Within rev-vdW-DF2, the band of the antisymmetric deformation of CH3 bonded to three Ru (4 modes per cell) at the reacting site before the step AlMe2* → AlMe* + Me* (earlier: AlMe3 monomer dissociates at its bond to Me) on pristine Ru(0001) slab (1.0 nm² surface cell) (remark: such values missed their lab check in r2SCAN+rVV10; one Me had left the Al atom beforehand, which the equation doesn't show; other bonds also changed, which the equation doesn't show) is found to have an intensity-weighted ⟨ν̃_harm⟩ of 1275 cm^-1.
H interstitial near the interface of SiO2 on the (0001) and (000-1) faces of 4H-SiC, model 3 (Si-face (0001) 4H-SiC/a-SiO2 interface 1, 1.4 Å on the SiO2 side, bonded to 1 C in the +1 state and to 1 C in the -1 state) was studied in r2SCAN (remark: one site in one model; its rebonding leaves an atom further out short of a bond; the same calculation in HSE06 missed its lab check), where its disproportionation energy U_eff for 2 D^q → D^(q+1) + D^(q−1), q = 0 equals 1.02 eV.
Within HSE06, the Zn_Si-F_i complex in Si (most favourable atomic arrangement for each defect charge) is found to have an Ω_rel at q = 0 of 15.7 Å³, a lowest (most negative or least positive) strain derivative of the formation energy among defect orientations, (001) biaxial tension, q = 0 of -123 meV/%, a biaxial strain coefficient of the defect formation energy ((001) plane, tensile positive), highest value over all orientations, charge state 0 of -116 meV/%, a strain derivative of the defect formation energy for uniaxial stress along [110] (tensile strain positive), charge state 0, minimum over defect orientations of -110 meV/% and a strain derivative of the defect formation energy for uniaxial stress along [110] (tensile strain positive), charge state 0, maximum over defect orientations of -5 meV/%.
the gas-phase dissociative ionization e⁻ + BMe2(NC4H8) → BMe(NC4H8) + CH3⁺ + 2 e⁻ (ligand: pyrrolidino) was studied in ωB97M-V//ωB97X-D3(BJ) (remark: not checked against measurements), where its thermochemical threshold at 0 K equals 14.22 eV.
Within PBEsol on HSE06 geometries, the La_Zr-H_i complex in monoclinic ZrO2 (No. 14) (q = -1, S = 1/2, approximately C1 symmetry) (remark: this charge is never the stable one) is found to have a net spin magnetization summed over all H sites of 0.02 electrons, a net spin magnetization summed over all La sites of 0.01 electrons, a net spin magnetization summed over all O sites of 0.33 electrons and a net spin magnetization summed over all Zr sites of 0.64 electrons.
Within detailed balance with unit sticking on rev-vdW-DF2, SiCl3F/Ti5Si3(0001) with mixed Si/Ti termination (remark: this method missed its lab check on binding energies; the program warned about an electronic state) is found to have a log10 k_des(200 °C) in s⁻¹ of -8.1, a log10 k_des(300 °C) in s⁻¹ of -3.9 and a log10 k_des(400 °C) in s⁻¹ of -0.9.
Within PBE0-D3(BJ)//ωB97X-D3(BJ), the gas-phase reaction MoO2(acac)2 + SiH3NHSiH3 → MoO(N(SiH3)2)(acac)2(OH) (second reactant: a molecular model of an imide bridge; surface modeled: silicon nitride; acac: acetylacetonate) (remark: not checked against measurements) is found to have a H(products) − H(reactants) at 298 K of 27.6 kJ/mol.
HCOOH* dissociation into HCO* and OH* on Ir(111) with 2.9 preadsorbed CH2CHCH2 per nm² (supercell area of 1.03 nm²) was studied in optB88-vdW//rev-vdW-DF2 (remark: the same calculation in rev-vdW-DF2 missed its lab check on clean surfaces' barriers; any barrier to entering the layer is left out), where its TS energy vs. gas-phase reactant equals -0.29 eV.
Within DD-PBE0 on r2SCAN geometries, an added Ni atom in a-Si4O5N2 (in charge state +2, E_F = (E_VBM + E_CBM)/2, averaged over the most favourable site per cell) (remark: not checked against measurements; a learned potential made the glass) is found to have an insertion energy relative to an isolated Ni atom of -0.90 eV.
The C_Si-N_C complex in 4H-SiC (No. 186) (most favourable atomic arrangement for each defect charge) was studied in DD-r2SCAN (remark: not checked against measurements), where its Ω_rel at q = 0 equals -7.4 Å³, its strain derivative of the formation energy in charge state 0 under tensile biaxial strain in the (001) plane equals 118 meV/%, its strain derivative of the defect formation energy for uniaxial stress along [100] (tensile strain positive), charge state 0, minimum over defect orientations equals -12 meV/% and its strain derivative of the defect formation energy for uniaxial stress along [100] (tensile strain positive), charge state 0, maximum over defect orientations equals 167 meV/%.
The Ir_Cu defect in cuprite (Cu2O) was studied in r2SCAN with HSE06 band edges (remark: spin-orbit coupling matters here, and is left out; less sure for a partly filled d or f shell; a charge may not be stable), where its trap level E_t − E_v (-/2-) equals 1.91 eV and its trap depth E_c − E_t (-/2-) equals 0.12 eV.
an added Na atom in a-HfSiO4 (charge state +1, averaged over cells) was studied in r2SCAN (remark: a learned potential made the glass), where its Na Bader charge, transition-state configuration of migration equals 0.88 e, its M_tot at the migration TS equals 0.0 Bohr magnetons, its closest-atom distance from Na in the transition-state configuration for migration equals 2.14 angstrom and its host strain energy at the saddle point of the hop equals 0.76 eV.
P on Te's site next to a vacancy of Te in zinc-blende CdTe (F-43m) (in the lowest form on its migration path) was studied in HSE06 (remark: not checked against measurements), where its relaxation volume of the defect with charge +1, electron chemical potential at the VBM equals 9.9 Å³ and its relaxation volume ΔV_rel of the +1 charge state, Fermi energy at the conduction band edge equals 23.7 Å³.
Within r2SCAN+rVV10, a surface Si atom (bonded to 3 O, and to O of the adsorbate; 2.4 Å below the adsorbate-free surface's top heavy atom) beside reacted O3 (turned into ClO3 (with Cl from the slab, on Si)) on Cl-covered α-cristobalite SiO2(101) (Cl coverage = 4.9 nm⁻²) (adsorbed at a surface density of 0.61 × 10¹⁴ per cm²) (remark: other products may be lower) is found to have a bond distance R(Si–O) of 1.61 angstrom and a r(Si_surf–O_ads) of 1.66 angstrom.
Within r2SCAN+rVV10, the etch step Cl2(g) → Cl (on a further Ge) + Cl (on the site's own Ge), with the surface's Ge-F and Ge-Ge parted, and Ge-F formed (the first reaction of Cl2 near the Ge-Ge back bond of (*Ge)GeF3; once the site has reacted with 2 F2) on Ge(110) with every top Ge atom bearing a single F (1.36 nm² supercell) is found to have a Cl-Cl distance at the transition state, a bond that the reaction breaks of 2.27 angstrom and a lower bound on the imaginary frequency of the transition state of 282 cm^-1.
Within r2SCAN+rVV10, BCl3 on alpha-Al2O3(1-102) bearing 4.1 singly coordinated OH and 4.1 bridging OH per nm² (molecular adsorbate, areal density 0.82 nm⁻²) (remark: not checked against measurements) is found to have an E_ads (negative for stable adsorption) of -1.89 eV.